Calculated properties

Formula & Case & Method & Remark & Thermodynamic transition level ε(0/-1) relative to the Si valence band maximum [eV] & Thermodynamic transition level ε(-1/-2) relative to the Si valence band maximum [eV] \\
\hline
Si vacancy near the interface of SiO2 on Si(001) under 1.5% biaxial compression & 7.7 Å deep on the Si side of interface 1, 4 Si bonds at the site & TASK & one site in one model; the same calculation in HSE06 missed its lab check & 0.31 & 0.68 \\